Computed values

According to transition-state theory on rev-vdW-DF2//r2SCAN+rVV10, the reaction Mo(NMe2)4 → C8H23MoN4* + H* (by C-H scission; Mo(NMe2)4 = tetrakis(dimethylamido)molybdenum) at a full inhibitor layer of butanethiol (bound by BuSH → C4H9* + S* + ½ H2; 2.7 per nm²), less one molecule per cell, on pristine W(110) (1.48 nm² periodic slab, gas held at 10 Pa) (remark: not checked against measurements; an unconfirmed saddle; with estimated vibrations) has a log10(k_rev/s⁻¹) at 250 °C of 4.6 and a log10 of the fraction of impinging molecules that react at 250 °C of -6.0. At the transition-state theory on optB88-vdW//r2SCAN+rVV10 level, the reaction MoOCl4 → MoOCl3* + Cl* at a full inhibitor layer of acetylacetone (enol) (bound by Hacac → C5H7O2* + ½ H2; 3.4 per nm²) on clean (100)-oriented TiN surface (1.78 nm² periodic slab, gas held at 10 Pa) (remark: not checked against measurements; a product has no bond to the surface, and might desorb; each molecule is taken to wait as the bound ion; its electronic state is in doubt; with estimated vibrations) shows a log10(k_rev/s⁻¹) at 400 °C of 4.0.